Simulation summary

Within r²SCAN, the recoil ejection of H from the surface of Si(100)-(2×1), with one NH2 and one H on each dimer, and every NH2 on the same side of the row (outermost H atom with 1 H-N bond to the surface, recoil along the outward surface normal, 1.18 nm² cell, 0 K) (remark: this method missed its lab check on differences between elements' cohesive energies) is found to have an unrelaxed removal energy of neutral H (all atoms fixed) of 4.65 eV.
Within PBEsol on r²SCAN geometries, the recoil ejection of O from the surface of α-cristobalite SiO2(101) with 4.9 Si-CH3 per nm² (1.63 nm² slab at 0 K, O launched along the outward normal from 2.45 Å below the top atom, 2 bonds to substrate Si) (remark: not checked against measurements) is found to have an unrelaxed removal energy of neutral O (all atoms fixed) of 9.70 eV.